We ran DFT (r2SCAN) on NaGe2N3 in Cmc2_1, no. 36 and found that its electron Fröhlich coupling constant α is 0.73, its large electron polaron binding energy is 60.3 meV, its effective mass of the large electron polaron is 0.321 m_0, its Fröhlich coupling constant for holes is 2.26, its large hole polaron binding energy is 190.8 meV and its high-frequency dielectric constant ε∞ used in the polaron model is 4.67.
When a Pd-for-Co substitution in BiCoC3O3 in I4_1/amd, no. 141 is calculated with r²SCAN+rVV10, against HSE06's band edges, the donor level below the CBM is 0.50 eV, the ionisation energy of the defect's deepest level with respect to the closer band edge is 0.50 eV, the photon energy ħω_max at the maximum of the defect emission band is 1.41 eV and the classical barrier for nonradiative carrier capture is 1.51 eV.
When SrSbF5 in Pbcm is calculated with hybrid DFT (HSE06), the calculated bandgap is 6.17 eV.
When ScAgGe in P-62m, no. 189 is calculated with DFT (r2SCAN), the density is 6.79 g/cm³, the energy above the convex hull of competing phases is -5 meV per atom, the cohesive energy of the solid is 4.19 eV per atom and the electronic DOS g(EF) is 0.15 per eV per atom.
When YU2O7 in R-3m, no. 166 is calculated with DFT (r2SCAN), the enthalpy of formation is -3.55 eV per atom.
When AgZn2AlTe4 in I-42m, no. 121 is calculated with the study of doping limits (r²SCAN+rVV10, against HSE06's band edges), the E_pin(p-type) − E_VBM is 0.27 eV, the n-type Fermi-level limit below EC is 0.97 eV and the lesser of the p-type doping limit above EV and the n-type doping limit below EC is 0.27 eV.
We ran DFT (r2SCAN) on Ca2MnTaO6 in P2_1/m, no. 11 and found that its magnetization M is 0.00 μB per atom.
When the (110) YCu6O8 surface in Fm-3m, no. 225 is calculated with DFT (r2SCAN), the surface energy γ is 0.89 J/m^2.
When the (100) Ti2CO surface in I4_1/amd, no. 141 is calculated with DFT (r2SCAN), the work function is 2.74 eV.
When Ti4InC2 in Cmcm, no. 63 is calculated with DFT (r2SCAN), the enthalpy of formation is -0.65 eV per atom.
We ran r²SCAN+rVV10 on FeV2Se5 in P-1, no. 2 (remark: the magnetic order is undecided) and found that its maximum atomic magnetic moment μ_max is 3.48 Bohr magnetons, its magnetisation μ0M is 0.15 T, its absolute spin polarisation at the Fermi level is 46 % and its energy advantage of parallel spin alignment over the best alternative arrangement is -9 meV per magnetic atom.
When the (10-1) titanium triselenide surface in P2_1/m, no. 11 is calculated with r²SCAN+D4, the surface energy γ is 0.27 J/m^2.